Simulation summary

formula; case; theory; remark; thermochemical threshold energy at 0 K [eV]
the gas-phase dissociative electron attachment e⁻ + SeS → Se + S⁻; -; PBE0-D3(BJ)//ωB97X-D3(BJ); not checked against measurements; 1.91
gas-phase dissociative ionization e⁻ + Sb(OMe)2 → Sb(OMe) + OCH3⁺ (rearranged) + 2 e⁻; -; B2GP-PLYP-D3(BJ)//ωB97X-D3(BJ); not checked against measurements; 10.05
reaction IrF(CO)(g) + e⁻ → IrF⁺(g) + CO(g) + 2e⁻; -; PBE0-D3(BJ)//ωB97X-D3(BJ); not checked against measurements; 12.40
O⁺ fragment ion production via e⁻ + RuOI₂ → RuI₂ + O⁺ + 2e⁻ in the gas phase; -; ωB97M-V//ωB97X-D3(BJ); "not checked against measurements; a ground state's spin is unsure"; 17.97
gas-phase negative ion formation via e⁻ + Mo(O)HCl → MoHCl + O⁻; -; r²SCAN-D4//ωB97X-D3(BJ); not checked against measurements; 5.23
gas-phase dissociative electron attachment e⁻ + ZnCl(iPr-amd) → ZnCl + iPr-amd⁻; iPr-amd: N,N'-diisopropylacetamidinato; ωB97M-V//ωB97X-D3(BJ); not checked against measurements; 1.90
Cl⁺ fragment ion production via e⁻ + YHCl₂ → YHCl + Cl⁺ + 2e⁻ in the gas phase; -; ωB97M-V//ωB97X-D3(BJ); not checked against measurements; 18.40
gas-phase ion-pair formation e⁻ + C6F12O → i-C3F7⁻ + CF3CF2CO⁺ + e⁻; parent molecule: perfluoro(2-methyl-3-pentanone); r²SCAN-D4//ωB97X-D3(BJ); not checked against measurements; 9.29
the gas-phase dissociative ionization e⁻ + ClO3F → ClO2F⁺ (as loosely held pieces) + O + 2 e⁻; -; PBE0-D3(BJ)//ωB97X-D3(BJ); not checked against measurements; 14.83
gas-phase dissociative ionization e⁻ + GeMe3(iPr) → GeMe3⁺ + iPr + 2 e⁻; -; ωB97M-V//ωB97X-D3(BJ); not checked against measurements; 9.37
gas-phase negative ion formation via e⁻ + InCl(NH₃) → In(NH₃) + Cl⁻; -; B2GP-PLYP-D3(BJ)//ωB97X-D3(BJ); not checked against measurements; 1.05
dissociative electron ionisation of isolated Hf(OH)₂ (products: Hf(OH), OH⁺, 2 e⁻); -; PBE0-D3(BJ)//ωB97X-D3(BJ); not checked against measurements; 18.41
O⁻ formation from gaseous HfOBr₂ by electron-induced ion-pair dissociation, leaving HfBr₂⁺; -; PBE0-D3(BJ)//ωB97X-D3(BJ); not checked against measurements; 13.15
gas-phase dissociative ionization e⁻ + SiF2(OiPr) → SiF(OiPr)⁺ + F + 2 e⁻; -; PBE0-D3(BJ)//ωB97X-D3(BJ); not checked against measurements; 13.56
gas-phase ion-pair formation e⁻ + MeCpH → C6H7⁺ (SMILES [CH2]C1=CC=CC1) + H⁻ + e⁻; parent molecule: 1-methylcyclopentadiene; CCSD(T)//ωB97X-D3(BJ); not checked against measurements; 9.76
gas-phase dissociative electron attachment e⁻ + In(C5Me5)Me2 → In(C5Me5)Me + CH3⁻; -; B2GP-PLYP-D3(BJ)//ωB97X-D3(BJ); not checked against measurements; 2.41
Br⁺ fragment ion production via e⁻ + RhClBr → RhCl + Br⁺ + 2e⁻ in the gas phase; -; r²SCAN-D4//ωB97X-D3(BJ); not checked against measurements; 14.80
Br⁺ + Ru + 2e⁻ channel in the electron ionization of gas-phase RuBr; -; r²SCAN-D4//ωB97X-D3(BJ); "not checked against measurements; an atom's spin-orbit lowering may be too small"; 15.12
gas-phase dissociative ionization e⁻ + Ti(OMe)4 → Ti(OMe)3 + OCH3⁺ (rearranged) + 2 e⁻; -; ωB97M-V//ωB97X-D3(BJ); not checked against measurements; 10.98
dissociative electron ionisation of isolated SiOF(OH) (products: SiOF, OH⁺, 2 e⁻); -; PBE0-D3(BJ)//ωB97X-D3(BJ); not checked against measurements; 18.09
gas-phase negative ion formation via e⁻ + CoHF₂ → CoHF + F⁻; -; PBE0-D3(BJ)//ωB97X-D3(BJ); not checked against measurements; 0.35
the gas-phase dissociative ionization e⁻ + IrF(CO)2 → Ir(CO)2 + F⁺ + 2 e⁻; -; B2GP-PLYP-D3(BJ)//ωB97X-D3(BJ); not checked against measurements; 22.10
the gas-phase dissociative electron attachment e⁻ + AcOMe → CH3C(O)OCH2⁻ + H; parent molecule: methyl acetate; CCSD(T)//ωB97X-D3(BJ); not checked against measurements; 3.65
electron-impact cracking of LuOCl gas to LuCl⁺ + O + 2e⁻; -; r²SCAN-D4//ωB97X-D3(BJ); not checked against measurements; 12.94